DFT results

formula, space group, method, heat of formation [eV per atom], experimental value
Ac1 O2 Se1 Y1, P4mm, DFT (r2SCAN), -3.4, -
S2 Se4 Ta1 W2, R3m, r2SCAN+rVV10, -0.8, -
Mn3Pt12Sb (manganese platinum antimonide), P4/mmm, DFT (r2SCAN), -0.4, -
intermetallic Ni2Pd5Pt2, C2/m, DFT (r2SCAN), 0.0, -
W4Al17, C2/c, DFT (r2SCAN), -0.2, -
Ba6Sc2W3O18 (barium scandium tungsten oxide), R-3m, DFT (r2SCAN), -3.1, -
intermetallic La6Ni2Al, Immm, DFT (r2SCAN), -0.2, -
Y5Sn3C (yttrium tin carbide), P63/mcm, DFT (r2SCAN), -0.8, -
Al2 C1 N1 V4, P-3m1, DFT (r2SCAN), -0.7, -
Ni2 O6 Sr1 Te1, R3, r2SCAN+U, -1.6, -
As1 In1 O4, I41/a, DFT (r2SCAN), -1.6, As1 In1 O4 (phase not stated): formation enthalpy = -233.8 kcal/mol (298 K)
KPu2Br5 (potassium plutonium bromide), Immm, r2SCAN+rVV10, -1.8, -
CoPtF6, R-3, r2SCAN+U, -1.9, -
Fe12As5, R32, DFT (r2SCAN), 0.0, -
intermetallic YPd2Al, P63/mmc, DFT (r2SCAN), -1.0, -
intermetallic U2Co2Al, P4/mbm, DFT (r2SCAN), -0.1, -
intermetallic MgRu5Ga6, Immm, DFT (r2SCAN), -0.4, -
intermetallic Ba2Mg12Zn7, P-6, DFT (r2SCAN), -0.1, -
Y3GeSe2, Immm, DFT (r2SCAN), -1.8, -
Zr4Co7Ge6 (zirconium cobalt germanide), Im-3m, DFT (r2SCAN), -0.5, -
Ca2Zn3Ga5, P-4m2, DFT (r2SCAN), -0.4, -
Sr(BF4)(PF6), P-62m, DFT (r2SCAN), -3.3, -
intermetallic Nb6RhGa, Pm-3, DFT (r2SCAN), -0.3, -
Sr2Rh4GaGe3 (strontium rhodium gallium germanide), P-4m2, DFT (r2SCAN), -0.8, -